Computed values

α-quartz SiO2(0001) with 9.7 geminal silanols per nm², etch step (*O)2SiF2 + HF(g) + H2O(g) → (*O)SiF3 + *OH + H2O(g) (HF breaking the Si-O back bond, with H2O as the proton's relay), 1.44 nm² cell
functional: HSE06-D3(BJ)//r²SCAN+rVV10
remark: not checked against measurements; a better way to the gas may need less
desorption energy of the gaseous reaction product: 0.60 eV

N occupying the oxygen site in underdense a-InGaZnO₄ (ρ = 5.24 g cm⁻³), mean over 3 sites with 2 Ga + 2 Zn around the defect's anion, Fermi level at the conduction band minimum, against ½N2 and ½O2
functional: DFT-HSE06
remark: a learned potential made the glass; not checked against measurements, and a related check on crystals missed
formation energy of the defect in the -1 charge state: 3.72 eV

unsupported 6-cation-layer HfO₂ (100) slab cleaved from the antipolar Pbca phase, indexed on a 10.0 × 5.2 × 5.0 Å cell, with 2 H2O taken up on each face per 26 Å² cell
functional: HSE06 on r²SCAN+rVV10 geometries
remark: this method missed its lab check; sensitive to the arrangement of H; the k-mesh can miss a band edge
depth of the bulk valence band maximum below the average of the two surface vacuum levels: 8.18 eV

Cl-covered Si(001)-2×1, band of the symmetric Si-Cl stretch of Cl bonded to Si (mixed with the Ge-Si stretch of Si bonded to three Cl and Ge; skeletal bend at Si bonded to three Cl and Ge; one mode per cell) at the reacting site after the step SiCl2(g) + Cl* → SiCl3* (at a surface Ge atom next to Ge), 2.4 nm² cell
functional: r²SCAN+rVV10
remark: the product may have lower forms
harmonic frequency: 510 cm⁻¹